PBEsol+D3(BJ) gives Ba₃Lu₄O₉ (#146) an energy of formation of -3.49 eV per atom. r²SCAN predicts that Nb5Cr (Cmmm) (at 5 GPa) has a density of states within about 0.2 eV of the Fermi level of 1.180 states/eV per atom. r²SCAN gives vacancy-ordered double perovskite Cs₂HfI₆ a lowest optical phonon at the zone centre (negative if imaginary) of 15.95 cm⁻¹. HSE06 predicts that AuAl (P-6m2) has a density of states within about 0.2 eV of the Fermi level of 0.241 states/eV per atom and a mean Fermi velocity of 13.28 10⁵ m/s. AM05 gives Cd₂Ag₃ (#71) (-4.5% uniaxial strain along [001], other dimensions held) a density of states within about 0.2 eV of the Fermi level of 0.275 states/eV per atom, an energy relative to the unstrained cell of 20.72 meV/atom and a uniaxial stress, positive in tension of -8.425 GPa. HSE06 gives W₃Fe₅ (#123) a lowest optical phonon at the zone centre (negative if imaginary) of 59.62 cm⁻¹. r²SCAN predicts that Ga2SbTeSe3 (Cm) (remark: doubtful: the cell and its end members may not have kept one structure) has an energy of mixing from Ga2SbSe4 and Ga2SbTe4 in the I4/m structure of -0.106 meV/atom. r²SCAN+rVV10 predicts that Rb2AgTeH (P4/mmm) has a volume of 29.3 Å³ per atom. r²SCAN+SOC gives AcLaTl2Se2S2 (P2/m) (+0.75% shear strain between [010] and [100]) an energy relative to the unstrained cell of 0.136 meV/atom and a shear stress of 0.182 GPa. PBEsol predicts that Tl₄SbPBi₂ (#82) (on the lattice of In4SbPBi2) (remark: without LO-TO splitting) has a top optical phonon of 282 cm⁻¹. r²SCAN gives Hf2TaNi (P4/mmm) a density of states within about 0.2 eV of the Fermi level of 0.711 states/eV per atom, a mean Fermi velocity of 3.172 10⁵ m/s, a Drude plasma energy (mean over directions) of 3.787 eV, a Drude plasma energy (in the basal plane) of 4.129 eV, a Drude plasma energy (along c) of 2.989 eV and a resistivity times mean free path, ρλ (mean over directions) of 13.78 10⁻¹⁶ Ω m². HSE06 predicts that Na₄GaBr₅ (#87) has a volume of 28.0 Å³ per atom.